rutile TiO2 with 2 Al for Ti and 1 O vacancy in 8 formula units, lowest arrangement found, (100) film at +2% biaxial strain, space group P1, the ideal rutile cell's axes by PBEsol on r2SCAN+rVV10 geometries (remark: not checked against measurements) -> average BEC of Al along a 3.40 e, average Z*_bb(Al) 3.53 e, ⟨Z*_cc⟩ of Al 3.52 e, average BEC of Ti along a 5.02 e, average Z*_bb(Ti) 5.29 e, ⟨Z*_cc⟩ of Ti 6.30 e
monoclinic (P21/c) Hf0.5Zr0.5O2 where Al and Sc occupy 3.12% and 3.12% of the cation sites and compensating vacancies occupy 1.56% of the O sites, σ = 0, single SQS configuration, Hf15Zr15AlScO63 by hybrid DFT (HSE06) (remark: not checked against measurements) -> calculated bandgap (counting any defect levels) 5.34 eV
wurtzite GaN (space group P63mc), Mn on Ga's site, charge -1, 5 unpaired electrons, no free-carrier scattering, 1e20 defects/cm³, averaged over directions by r2SCAN + T-matrix and Boltzmann transport (remark: this method missed its lab check on dopants that give free carriers; the defect's scattering is probably a little low; leaves out scattering by the defect's spin or reorientation) -> suppression of the phonon thermal conductivity at 300 K 29 %, defect contribution to the thermal resistivity at 300 K 1.7 m K/kW
uncovered Ru(0001) vs. NH2/NH-terminated amorphous Si3N4 (4.3 and 4.3 per nm² respectively), initial uptake of bis(ethylcyclopentadienyl)ruthenium after the inhibitor hexafluoroacetylacetone (enol) (100 Pa; a layer with a one-molecule gap in each cell wherever it stays), P_prec = 10 Pa by transition-state theory on r2SCAN+rVV10 (no better than guessing on published processes) (remark: this method missed its lab check on sticking probabilities; first steps on ideal surfaces, not a film's selectivity; one patch of a glass that a learned potential made; the slab has a lower form; this approach missed its lab check on selectivity; uptake on Ru(0001) may be too high) -> lg of the substrate-to-substrate uptake rate ratio, Ru(0001) divided by Si3N4, T = 150 °C 22.4, lg of the substrate-to-substrate uptake rate ratio, Ru(0001) divided by Si3N4, T = 250 °C 18.9, lg of the substrate-to-substrate uptake rate ratio, Ru(0001) divided by Si3N4, T = 350 °C 16.6
Pb-substituted polar orthorhombic ZrO2 with Pb on 6.25% of cation sites and 3.12% of the O sites vacant to compensate it, fully relaxed (zero stress), one Zr30Pb2O62 SQS realization, single ferroelectric domain, Voigt axes 1 ∥ long lattice vector and 3 ∥ P counted from fluorite by DFT (PBEsol) (remark: not checked against measurements) -> elastic stiffness C11 323 GPa, elastic stiffness C22 317 GPa, elastic stiffness C33 314 GPa, elastic stiffness C23 106 GPa, elastic stiffness C13 95 GPa, elastic stiffness C12 120 GPa
beta-Si3N4, Mg_{Si}, charge q = 0, 2S = 2, n_def = 1×10²⁰ cm⁻³, direction-averaged by HSE06 (partly with r2SCAN force constants) + T-matrix and Boltzmann transport (remark: the same calculation in r2SCAN missed its lab check; leaves out scattering by the defect's spin or reorientation; this method makes the pure crystal's conductivity far too high; a defect's relative effect may be much too large; the force constants are rough) -> suppression of the phonon thermal conductivity at 300 K 65 %
the third transition state in the aqueous cleavage of the Si-O bond of SiF3-OSiH3 (a cluster model of SiO2) by water (helped by NH4⁺), 3 further explicit waters, etchant at 1 mol/L, associative path; at this point: H transfer by B3LYP-D4/C-PCM -> distance between the central Si and the leaving O 1.823 Å, imaginary-mode frequency ν_i (magnitude) 199 cm^-1
rutile GeO2, As_{Ge}–H_{i} pair, charge-state-specific ground-state geometry by DFT (r2SCAN) (remark: not checked against measurements) -> relaxation volume ΔV_rel of the 0 charge state 13.0 Å^3, dE_f/dε for biaxial strain in the (001) plane, tension positive, q = 0 -221 meV/%, strain derivative of the defect formation energy for uniaxial stress along [100] (tensile strain positive), charge state 0, minimum over defect orientations -95 meV/%, highest slope of formation energy vs. tensile strain among defect orientations, uniaxial stress along [100], charge 0 -22 meV/%
gaseous AlMe(OH)⁺, singlet, cation of: hydroxo(methyl)aluminium by ωB97X-D3(BJ) -> energy of zero-point vibrations 1.333 eV, smallest harmonic wavenumber 144 cm^-1, maximum harmonic wavenumber ν̃_max 4003 cm^-1
gas-phase ion-pair formation e⁻ + GeCl2(NMe2)2 → GeCl(NMe2)2⁺ + Cl⁻ + e⁻ by B2GP-PLYP-D3(BJ)//ωB97X-D3(BJ) (remark: not checked against measurements) -> thermochemical threshold E_th(0 K) 6.90 eV
rutile SnO2, Ti_{Sn}, charge +1, spin 1/2, about C2v symmetry, nucleus: Sn with 6 O at 2.06 to 2.09 Å, 4.2 Å from the atom with the most spin, mean of 4 alike by hybrid DFT (HSE06) -> local spin population from Voronoi analysis 0.000 electrons
ring opening of adsorbed cyclo[C(CHC)CHCHCHCH] to CHCHCHCHCCHC* on Ir(111) by rev-vdW-DF2 (remark: this method missed its lab check) -> E_a from the adsorbed reactant 1.24 eV
gaseous ZnCl2(C2H4)⁺, doublet, in loosely held pieces, cation of: dichloro(ethylene)zinc by ωB97X-D3(BJ) (remark: DFT may falsely share the charge between the ion's pieces) -> Zn Hirshfeld charge 0.64 e, minimum Hirshfeld atomic charge q(Cl) -0.19 e, most positive Cl net atomic charge by Hirshfeld partitioning -0.02 e, spin population (Hirshfeld) of the zinc atom 0.02, minimum stockholder (Hirshfeld) spin population at an individual Cl atom 0.00, maximum Hirshfeld N_α − N_β on one Cl atom 0.25
gas-phase reaction YCl2(OSiMe3) → YCl2 + OSiMe3 by a collision-limit estimate on ωB97M(2)//PBE0-D3(BJ) (remark: not checked against measurements) -> log10 k_∞ (s⁻¹), upper bound, 200 °C -43.5, log10 k_∞ (s⁻¹), upper bound, 300 °C -32.6, log10 k_∞ (s⁻¹), upper bound, 400 °C -25.0
clean W(110) surface, (diisopropylamino)silane adsorbed on a full inhibitor layer of butanethiol (bound by BuSH → C4H9* + S* + ½ H2; 2.7 per nm²), slab cell with a surface area of 1.48 nm² by r2SCAN+rVV10 (remark: not checked against measurements; the inhibitors move aside, over an unknown barrier) -> molecular adsorption energy, E(surface + molecule) − E(surface) − E(molecule) -1.41 eV
HCl* → Cl* + H* on Si-terminated tetragonal MoSi2(112) with 14.5 preadsorbed O atoms per nm², lateral cell area: 1.24 nm² by harmonic transition-state theory on rev-vdW-DF2 (remark: this method missed its lab check on clean surfaces' barriers; the surface itself rearranges; the layer rearranges into a higher form than its reference, and a lower one may exist; the layer has a lower arrangement that the search missed; may include a further rebuilding of the surface) -> log10 of the backward rate constant in site⁻¹ s⁻¹ at 300 °C and unit coverages -3.2
single Al adatom on suspended single-layer 1H-MoS2 containing one S vacancy in its upper face, at 6% biaxial tension by RPBE on r2SCAN+rVV10 geometries (remark: not checked against measurements; from below, a trap on the path costs more to leave; assumes that the spin changes freely) -> activation energy for passing through the sheet from above, starting from the landing site 2.56 eV, bottom-to-top penetration barrier (E_b) from the as-landed adsorbed state 1.59 eV
first transition state in the aqueous oxidation of the Si-Si bond of SiH2(OH)-Si(SiH3)3 (a cluster model of silicon) by H2O2, 3 further explicit waters, etchant at 1 mol/L, multistep oxidation; at this point: Si-O forms and H transfer by B3LYP-D4/C-PCM -> distance between the central Si and the leaving Si 2.367 Å, imaginary-mode frequency ν_i (magnitude) 348 cm^-1, interatomic distance r(Si-O) for the developing bond 1.999 Å, angle of the bond being formed to the leaving-group bond 85 degrees
loss of one H atom from adsorbed CCHO to the Mo(321) surface, leaving CCO* and H* by rev-vdW-DF2 (remark: not checked against measurements) -> reaction energy relative to isolated adsorbed species, without coadsorbate interactions -0.05 eV
•Si≡N3 defect near the interface of Si3N4 on polar-face Al0.25Ga0.75N, 1.0 Å into the amorphous Si3N4 from interface 2, the N face, (000-1), of Al0.25Ga0.75N against Si3N4, total charge 0, reaction: Si• + H2 → Si-H + H by r2SCAN+rVV10 + transition-state theory with a kT/h prefactor (remark: one path at one site in one model; not checked against measurements) -> order of magnitude, log10(k/s⁻¹), of the forward rate with zero-point vibrational energy correction at 125 °C 7.6, order of magnitude, log10(k/s⁻¹), of the forward rate with zero-point vibrational energy correction at 400 °C 10.0
the fourth transition state in the aqueous cleavage of the Si-O bond of Si(OSiH3)F2-OSiH3 (a cluster model of SiO2) by H2PO4⁻, 3 further explicit waters, etchant at 1 mol/L, associative path; at this point: H transfer by B3LYP-D4/C-PCM -> distance between the central Si and the leaving O 1.899 Å, imaginary-mode frequency ν_i (magnitude) 709 cm^-1
first intermediate in the aqueous cleavage of the V-O bond of VO(OH)2-OVO(OH)2 (a cluster model of V2O5) by HF with H3O⁺, 3 further explicit waters, etchant at 1 mol/L, its parts already together, a path on which the metal first binds the new group; at this point: with the bond whole and a new group other than water on the metal by ωB97M-V/SMD//B3LYP-D4 -> V-O WBO (bond to leaving group) 0.77, IAO charge on the central V atom 1.51 e, IAO partial charge of the leaving oxygen atom -0.74 e, V-F WBO (newly formed bond) 0.68
alpha-quartz SiO2 (space group P3221), interstitial Fe, net spin 4 μB at charge +2 and 3 μB at charge +1 by DD-r2SCAN (remark: such values missed their lab check) -> vertical emission energy for recombination of a conduction band electron with the defect in charge state +2 3.49 eV, vertical optical transition energy for electron ionization at q = +1 5.89 eV, vertical emission energy for recombination of a valence band hole with the defect in charge state +1 4.69 eV, optical ionization energy (vertical) for hole detrapping from charge +2 7.10 eV
Cl adsorbed on clean GaAs(110), coverage 5.9 nm⁻², removal of one surface atom as AsCl3(g), A = 1.35 nm² per surface cell by RPBE//r2SCAN+rVV10 (remark: not checked against measurements; a rebuilt layer, which a real surface needn't reach; an upper bound) -> E_rem, lowest value among the sites found, any ligands sourced from the surface 3.31 eV
the aqueous cleavage of the Sn-O bond of Sn(OH)3-OSn(OH)2CH3 (a cluster model of a tin-oxo resist) by acid hydrolysis with H3O⁺, 3 further explicit waters, etchant at 1 mol/L, hydrolysis by ωB97M-V/SMD//B3LYP-D4 (remark: this method missed its lab check; the metal has fewer neighbors than in many solids, so may react far more easily than its film; the metal may hold too few waters; ωB97M-V's barriers on metals are below measured ones; forms with a further bridge, which can be much lower, were left out) -> largest free energy barrier at 25 °C measured from the reactants or any preceding minimum 60.0 kJ/mol, log10 of the Eyring rate constant per bond (s⁻¹) at 25 °C and 1 M etchant 2.3
ZnO, Ag_{Zn}, charge +1, spin 1, about Cs symmetry, nucleus: Ag with 4 O at 2.08 to 2.13 Å, part of the defect and with the most spin by hybrid DFT (HSE06) (remark: transition-metal guests' couplings missed their lab check; the orbital term is left out, and may be large) -> silver-107 anisotropic hyperfine interaction parameter b (with A∥ = a + 2b) -4.08 MHz
single HF molecule on freestanding graphene with a pore formed by removing one six-carbon ring and substituting O for the 6 edge atoms by RPBE-D3(0) on r2SCAN+rVV10 geometries (remark: r2SCAN+rVV10 missed its lab check on the few such cases measured; partly strain, at r2SCAN+rVV10's lattice constant; only a gas that has settled in a well meets a barrier) -> permeation TS energy (gas-phase reference) -0.018 eV
N dangling bond (backed by three Ga) with Se in place of the N near the interface of Al2O3 on GaN(0001), 1.3 Å deep in GaN, interface 2, N-face (000-1) GaN/Al2O3 by DFT (r2SCAN) (remark: one site in one model; not checked against measurements) -> passivation reaction energy (negative if exothermic) exchanging atoms with trigonal Se and N2 molecules (Fermi level at mid-gap of GaN) -0.76 eV
reactant-side complex along the gas-phase abstraction path from TiI4 + SiH3 to TiI3 + SiH3I, doublet state by ωB97M-V//ωB97X-D3(BJ) (remark: not checked against measurements) -> H_rel (298 K, separated reactants as zero) -3.5 kJ/mol
Cu_i in amorphous HfAl2O5, charge state q = +2, electron chemical potential at midgap, average over the cells' most stable sites by PBEsol on r2SCAN geometries (remark: not checked against measurements; a learned potential made the glass; the glass settled further in some cells) -> solution energy with respect to elemental bulk Cu 2.00 eV, solution energy referenced to the isolated Cu atom -2.08 eV
the gas-phase ligand exchange WF6 + SiH2Cl2 → WClF5 + SiH2ClF by PW6B95-D3(BJ)//ωB97X-D3(BJ) (remark: not checked against measurements) -> activation enthalpy ΔH‡ at 298 K for the singlet pathway from isolated reactants 111.1 kJ/mol
COOH* → CO* + OH* on Al/Ni-terminated NiAl(110) by harmonic transition-state theory on rev-vdW-DF2 (remark: this method missed its lab check on barriers) -> log10(k_1/s⁻¹), forward step, T = 200 °C 8.0, log10(k_1/s⁻¹), forward step, T = 300 °C 8.9, log10(k_1/s⁻¹), forward step, T = 400 °C 9.5, log10 of the backward rate constant in site⁻¹ s⁻¹ at 300 °C and unit coverages 1.6